Simulation summary

Task: estimate the revTPSS result for antiperovskite PdFe₃N (with the lattice vectors of Fe₃NiN).
Answer: theoretical band gap 0.00 eV

Q: What does Stillinger-Weber (force field) give for Zn₂SeTe (P3m1, no. 156) (+4.5% shear deformation between [11-20] and [1-100])?
A: The lowest optical phonon at the zone centre (negative if imaginary) is 75.06 cm⁻¹.

Q: What does PET-MAD-S 1.6 (machine-learned potential) give for SnNiCuAg (F-43m, no. 216) (+0.5% equibiaxial strain in (001))?
A: The energy relative to the unstrained cell is 0.050 meV/atom and the mean in-plane stress, positive in tension is 0.154 GPa.

Q: What does PBE give for InGaAlP3 (P3m1)?
A: The mean electron mass is 0.12 m_e.

Task: estimate the rev-vdW-DF2 result for WSe₃ (P6/mmm, no. 191).
Answer: volume 32.6 Å³/atom

Task: estimate the PBEsol result for MoAgO₃ (Pm-3m, no. 221).
Answer: volume 11.6 Å³/atom

Q: What does PBEsol give for In₂SiGeO₇ (Cm, no. 8) (+1.6% [001] uniaxial strain)?
A: The volume is 12.5 Å³/atom.

Task: estimate the MACE-MPA-0 (machine-learned potential) result for Al₂Ir (P4/mmm, no. 123) (+1.5% [110] uniaxial strain).
Answer: energy relative to the unstrained cell 1.406 meV/atom and uniaxial stress, positive in tension 1.752 GPa

Task: estimate the PBE result for alpha-cristobalite GeO₂ (biaxially strained by -2.4% in the (001) plane, cell otherwise fixed).
Answer: energy relative to the unstrained cell 3.395 meV/atom and mean in-plane stress, positive in tension -1.224 GPa

Task: estimate the PET-OMat-S (machine-learned potential) result for Hf₂CN (C2/m, no. 12) (-3% [100] uniaxial strain).
Answer: volume 11.9 Å³/atom

Q: What does CHGNet 0.3.0 (machine-learned potential) give for ZnHgSSe (R3m, no. 160) (+1% [0001] uniaxial strain)?
A: The energy relative to the unstrained cell is 0.358 meV/atom and the uniaxial stress, positive in tension is 0.384 GPa.

Task: estimate the PBE+U result for Co₄Eu₃Si₄ (Immm, no. 71).
Answer: energy of formation -0.38 eV/atom